With r2SCAN+U, we obtain for Lu5Cu3O12 (I213) an E_f of -2.54 eV per atom.
Calculations on monoclinic ThCaSrPo4 (P2/m, no. 10) with DFT (r2SCAN) yield an atomic volume of 42.0 Å³/atom.
Calculations on tetragonal NiMo5P2 (P-4, no. 81) with r2SCAN+rVV10 yield a crystallographic density D_x of 9.01 g/cc, a decomposition energy ΔE_d (compound minus competing phases) of 26 meV per atom, a cohesive energy per atom of 5.64 eV per atom and a density of states at the Fermi energy of 0.53 per eV per atom.
Calculations on C1b NiMnSb with DFT (r2SCAN) yield a bulk modulus K of 111 GPa.
Calculations on trigonal Bi4Se5 (P-3m1, no. 164) with r2SCAN+rVV10 yield an E_f of -0.40 eV per atom.
Calculations on rhombohedral AuGeP (R3m, no. 160) with r2SCAN+rVV10 yield a bulk modulus K of 81 GPa.
Calculations on triclinic yttrium zirconate (P-1, no. 2) with DFT (r2SCAN) yield a shear modulus of elasticity of 93 GPa and a modulus of elasticity in tension of 238 GPa.
Calculations on hexagonal Co3Si (P63/mmc, no. 194) with DFT (r2SCAN) yield an atomic volume of 10.6 Å³/atom.